Within scalar-relativistic MP2, an isolated system of one neutral sulfur atom and one neutral yttrium atom (lowest state found, referenced to the free atoms) (remark: not checked against measurements; less sure, as one determinant describes the pair poorly) is found to have an interaction energy at a separation of 1.2 Å of 51.11 eV. Within scalar-relativistic MP2, an isolated system of one neutral manganese atom and one neutral strontium atom (lowest state found, referenced to the free atoms) (remark: not checked against measurements; far from CCSD(T), as second order isn't enough) is found to have an interaction energy at a separation of 1.3 Å of 26.23 eV and an interaction energy at a separation of 1.4 Å of 16.87 eV. Within scalar-relativistic MP2, an isolated system of one neutral vanadium atom and one neutral chromium atom (lowest state found, referenced to the free atoms) (remark: not checked against measurements; less sure, as one determinant describes the pair poorly) is found to have an interaction energy at a separation of 1.6 Å of -2.287 eV. Within scalar-relativistic MP2, an isolated pair of neutral Cr and Fe atoms (lowest electronic state found, relative to the separate atoms) (remark: not checked against measurements) is found to have an interaction energy at a separation of 0.25 Å of 6947.7 eV, an interaction energy at a separation of 0.3 Å of 4445.2 eV, an interaction energy at a separation of 0.35 Å of 2999.3 eV, an interaction energy at a separation of 0.4 Å of 2120.6 eV, an interaction energy at a separation of 0.45 Å of 1535.9 eV and an interaction energy at a separation of 0.5 Å of 1073.6 eV. Within scalar-relativistic ωB97M-V, an isolated system of one neutral aluminum atom and one neutral rhodium atom (lowest state found, referenced to the free atoms) (remark: not checked against measurements) is found to have an interaction energy at a separation of 0.2 Å of 10606.5 eV, an interaction energy at a separation of 0.25 Å of 6500.2 eV, an interaction energy at a separation of 0.3 Å of 4260.8 eV, an interaction energy at a separation of 0.35 Å of 2959.5 eV, an interaction energy at a separation of 0.4 Å of 2122.1 eV and an interaction energy at a separation of 0.45 Å of 1524.0 eV. an isolated system of one neutral indium atom and one neutral tantalum atom (lowest state found, referenced to the free atoms) was studied in scalar-relativistic MP2 (remark: not checked against measurements; lacks spin-orbit coupling, which matters here), where its interaction energy at a separation of 1.8 Å equals 8.726 eV, its interaction energy at a separation of 2 Å equals 2.716 eV, its interaction energy at a separation of 2.2 Å equals 0.106 eV, its interaction energy at a separation of 2.4 Å equals -0.805 eV and its interaction energy at a separation of 2.6 Å equals -1.292 eV. an isolated system of one neutral chlorine atom and one neutral tin atom (lowest state found, referenced to the free atoms) was studied in scalar-relativistic LDA (remark: not checked against measurements), where its interaction energy at a separation of 2 Å equals -3.422 eV and its interaction energy at a separation of 2.2 Å equals -4.541 eV. an isolated system of one neutral chlorine atom and one neutral bromine atom (lowest state found, referenced to the free atoms) was studied in scalar-relativistic r²SCAN (remark: not checked against measurements), where its interaction energy at a separation of 0.2 Å equals 11016.7 eV, its interaction energy at a separation of 0.25 Å equals 6751.7 eV, its interaction energy at a separation of 0.3 Å equals 4383.5 eV, its interaction energy at a separation of 0.35 Å equals 3006.6 eV, its interaction energy at a separation of 0.4 Å equals 2162.2 eV and its interaction energy at a separation of 0.45 Å equals 1595.5 eV. an isolated system of one neutral argon atom and one neutral arsenic atom (lowest state found, referenced to the free atoms) was studied in scalar-relativistic r²SCAN (remark: not checked against measurements), where its interaction energy at a separation of 0.5 Å equals 1154.5 eV, its interaction energy at a separation of 0.6 Å equals 632.1 eV, its interaction energy at a separation of 0.7 Å equals 377.5 eV, its interaction energy at a separation of 0.8 Å equals 242.5 eV, its interaction energy at a separation of 0.9 Å equals 161.6 eV and its interaction energy at a separation of 1 Å equals 108.9 eV. Within scalar-relativistic r²SCAN, an isolated system of one neutral hafnium atom and one neutral gold atom (lowest state found, referenced to the free atoms) (remark: not checked against measurements; lacks spin-orbit coupling, which matters here) is found to have an interaction energy at a separation of 1.8 Å of 4.849 eV, an interaction energy at a separation of 2 Å of -0.357 eV and an interaction energy at a separation of 2.2 Å of -2.483 eV. an isolated pair of neutral Al and As atoms (lowest electronic state found, relative to the separate atoms) was studied in scalar-relativistic LDA (remark: not checked against measurements), where its interaction energy at a separation of 0.2 Å equals 8177.1 eV, its interaction energy at a separation of 0.25 Å equals 5125.5 eV, its interaction energy at a separation of 0.3 Å equals 3347.7 eV, its interaction energy at a separation of 0.35 Å equals 2261.4 eV, its interaction energy at a separation of 0.4 Å equals 1582.3 eV and its interaction energy at a separation of 0.45 Å equals 1146.4 eV. Within scalar-relativistic Hartree-Fock, an isolated system of one neutral neon atom and one neutral titanium atom (lowest state found, referenced to the free atoms) (remark: not checked against measurements) is found to have an interaction energy at a separation of 0.4 Å of 989.3 eV, an interaction energy at a separation of 0.45 Å of 718.1 eV, an interaction energy at a separation of 0.5 Å of 519.4 eV, an interaction energy at a separation of 0.6 Å of 284.0 eV, an interaction energy at a separation of 0.7 Å of 167.2 eV and an interaction energy at a separation of 0.8 Å of 106.0 eV. Within scalar-relativistic MP2, an isolated system of one neutral silver atom and one neutral barium atom (lowest state found, referenced to the free atoms) (remark: not checked against measurements; less sure, as one determinant describes the pair poorly) is found to have an interaction energy at a separation of 1.6 Å of 21.66 eV. an isolated system of one neutral beryllium atom and one neutral chromium atom (lowest state found, referenced to the free atoms) was studied in scalar-relativistic ωB97M-V (remark: not checked against measurements), where its interaction energy at a separation of 0.3 Å equals 896.6 eV, its interaction energy at a separation of 0.35 Å equals 613.2 eV, its interaction energy at a separation of 0.4 Å equals 436.2 eV, its interaction energy at a separation of 0.45 Å equals 321.1 eV, its interaction energy at a separation of 0.5 Å equals 242.7 eV and its interaction energy at a separation of 0.6 Å equals 143.2 eV. Within scalar-relativistic Hartree-Fock, an isolated system of one neutral arsenic atom and one neutral antimony atom (lowest state found, referenced to the free atoms) (remark: not checked against measurements) is found to have an interaction energy at a separation of 1.3 Å of 53.99 eV, an interaction energy at a separation of 1.4 Å of 35.86 eV, an interaction energy at a separation of 1.5 Å of 23.51 eV, an interaction energy at a separation of 1.6 Å of 15.02 eV, an interaction energy at a separation of 1.8 Å of 5.321 eV and an interaction energy at a separation of 2 Å of 1.266 eV. an isolated system of one neutral neon atom and one neutral calcium atom (lowest state found, referenced to the free atoms) was studied in scalar-relativistic PBE0 (remark: not checked against measurements), where its interaction energy at a separation of 1.5 Å equals 6.779 eV, its interaction energy at a separation of 1.6 Å equals 4.447 eV, its interaction energy at a separation of 1.8 Å equals 1.967 eV, its interaction energy at a separation of 2 Å equals 0.956 eV, its interaction energy at a separation of 2.2 Å equals 0.538 eV and its interaction energy at a separation of 2.4 Å equals 0.345 eV. an isolated system of one neutral neon atom and one neutral palladium atom (lowest state found, referenced to the free atoms) was studied in scalar-relativistic MP2 (remark: not checked against measurements), where its interaction energy at a separation of 1.2 Å equals 28.91 eV, its interaction energy at a separation of 1.3 Å equals 18.05 eV, its interaction energy at a separation of 1.4 Å equals 11.17 eV, its interaction energy at a separation of 1.5 Å equals 6.873 eV, its interaction energy at a separation of 1.6 Å equals 4.242 eV and its interaction energy at a separation of 1.8 Å equals 1.694 eV. an isolated system of one neutral oxygen atom and one neutral nickel atom (lowest state found, referenced to the free atoms) was studied in scalar-relativistic ωB97M-V (remark: not checked against measurements), where its interaction energy at a separation of 0.125 Å equals 10766.5 eV, its interaction energy at a separation of 0.15 Å equals 7773.2 eV, its interaction energy at a separation of 0.2 Å equals 4399.8 eV, its interaction energy at a separation of 0.25 Å equals 2724.2 eV, its interaction energy at a separation of 0.3 Å equals 1814.0 eV and its interaction energy at a separation of 0.35 Å equals 1265.7 eV. an isolated system of one neutral sulfur atom and one neutral cadmium atom (lowest state found, referenced to the free atoms) was studied in scalar-relativistic PBE0 (remark: not checked against measurements), where its interaction energy at a separation of 0.6 Å equals 818.8 eV, its interaction energy at a separation of 0.7 Å equals 498.2 eV, its interaction energy at a separation of 0.8 Å equals 296.9 eV, its interaction energy at a separation of 0.9 Å equals 179.3 eV, its interaction energy at a separation of 1 Å equals 111.5 eV and its interaction energy at a separation of 1.1 Å equals 71.20 eV. Within scalar-relativistic MP2, an isolated system of one neutral phosphorus atom and one neutral mercury atom (lowest state found, referenced to the free atoms) (remark: not checked against measurements) is found to have an interaction energy at a separation of 1.8 Å of 4.010 eV, an interaction energy at a separation of 2 Å of 1.640 eV, an interaction energy at a separation of 2.2 Å of 0.961 eV, an interaction energy at a separation of 2.4 Å of 0.468 eV and an interaction energy at a separation of 2.6 Å of 0.248 eV. Within scalar-relativistic MP2, an isolated system of one neutral palladium atom and one neutral iridium atom (lowest state found, referenced to the free atoms) (remark: not checked against measurements; lacks spin-orbit coupling, which matters here) is found to have an interaction energy at a separation of 1.8 Å of 3.052 eV, an interaction energy at a separation of 2 Å of -0.518 eV and an interaction energy at a separation of 2.2 Å of -1.453 eV. an isolated pair of neutral Ga and Bi atoms (lowest electronic state found, relative to the separate atoms) was studied in scalar-relativistic ωB97M-V (remark: not checked against measurements), where its interaction energy at a separation of 0.8 Å equals 570.8 eV, its interaction energy at a separation of 0.9 Å equals 349.7 eV and its interaction energy at a separation of 1 Å equals 215.6 eV. Within scalar-relativistic Hartree-Fock, an isolated system of one neutral manganese atom and one neutral arsenic atom (lowest state found, referenced to the free atoms) (remark: not checked against measurements) is found to have an interaction energy at a separation of 0.6 Å of 735.4 eV, an interaction energy at a separation of 0.7 Å of 447.7 eV, an interaction energy at a separation of 0.8 Å of 279.9 eV, an interaction energy at a separation of 0.9 Å of 176.2 eV, an interaction energy at a separation of 1 Å of 112.1 eV and an interaction energy at a separation of 1.1 Å of 71.55 eV. an isolated system of one neutral manganese atom and one neutral nickel atom (lowest state found, referenced to the free atoms) was studied in scalar-relativistic CCSD(T) (remark: not checked against measurements), where its interaction energy at a separation of 0.25 Å equals 7581.3 eV, its interaction energy at a separation of 0.3 Å equals 4888.6 eV, its interaction energy at a separation of 0.35 Å equals 3328.4 eV, its interaction energy at a separation of 0.4 Å equals 2363.8 eV, its interaction energy at a separation of 0.45 Å equals 1635.4 eV and its interaction energy at a separation of 0.6 Å equals 583.0 eV. an isolated system of one neutral chromium atom and one neutral lead atom (lowest state found, referenced to the free atoms) was studied in scalar-relativistic LDA (remark: not checked against measurements), where its interaction energy at a separation of 0.7 Å equals 777.7 eV, its interaction energy at a separation of 0.8 Å equals 461.5 eV and its interaction energy at a separation of 0.9 Å equals 287.6 eV. Within scalar-relativistic CCSD(T), an isolated system of one neutral lanthanum atom and one neutral osmium atom (lowest state found, referenced to the free atoms) (remark: not checked against measurements; lacks spin-orbit coupling, which matters here) is found to have an interaction energy at a separation of 1.1 Å of 195.8 eV, an interaction energy at a separation of 1.2 Å of 119.6 eV, an interaction energy at a separation of 1.3 Å of 72.14 eV, an interaction energy at a separation of 1.4 Å of 42.27 eV, an interaction energy at a separation of 1.5 Å of 23.35 eV and an interaction energy at a separation of 1.6 Å of 11.42 eV. Within scalar-relativistic MP2, an isolated pair of neutral Nb and Au atoms (lowest electronic state found, relative to the separate atoms) (remark: not checked against measurements) is found to have an interaction energy at a separation of 2.2 Å of -2.267 eV. an isolated pair of neutral Ni and Hg atoms (lowest electronic state found, relative to the separate atoms) was studied in scalar-relativistic PBE0 (remark: not checked against measurements), where its interaction energy at a separation of 2.4 Å equals -0.339 eV. an isolated system of one neutral bromine atom and one neutral platinum atom (lowest state found, referenced to the free atoms) was studied in scalar-relativistic r²SCAN (remark: not checked against measurements; lacks spin-orbit coupling, which matters here), where its interaction energy at a separation of 1.8 Å equals 0.743 eV, its interaction energy at a separation of 2 Å equals -2.448 eV and its interaction energy at a separation of 2.2 Å equals -3.288 eV. an isolated system of one neutral molybdenum atom and one neutral tantalum atom (lowest state found, referenced to the free atoms) was studied in scalar-relativistic r²SCAN (remark: not checked against measurements), where its interaction energy at a separation of 0.8 Å equals 603.7 eV, its interaction energy at a separation of 0.9 Å equals 355.6 eV and its interaction energy at a separation of 1 Å equals 210.6 eV. an isolated system of one neutral magnesium atom and one neutral tellurium atom (lowest state found, referenced to the free atoms) was studied in scalar-relativistic CCSD(T) (remark: not checked against measurements), where its interaction energy at a separation of 0.6 Å equals 700.0 eV, its interaction energy at a separation of 0.7 Å equals 436.3 eV, its interaction energy at a separation of 0.8 Å equals 270.4 eV, its interaction energy at a separation of 0.9 Å equals 167.5 eV, its interaction energy at a separation of 1 Å equals 106.2 eV and its interaction energy at a separation of 1.1 Å equals 69.38 eV. Within scalar-relativistic MP2, an isolated system of one neutral yttrium atom and one neutral xenon atom (lowest state found, referenced to the free atoms) (remark: not checked against measurements) is found to have an interaction energy at a separation of 0.4 Å of 5661.2 eV, an interaction energy at a separation of 0.45 Å of 4055.8 eV, an interaction energy at a separation of 0.5 Å of 3018.8 eV, an interaction energy at a separation of 0.6 Å of 1756.4 eV, an interaction energy at a separation of 0.7 Å of 1038.6 eV and an interaction energy at a separation of 0.8 Å of 631.9 eV.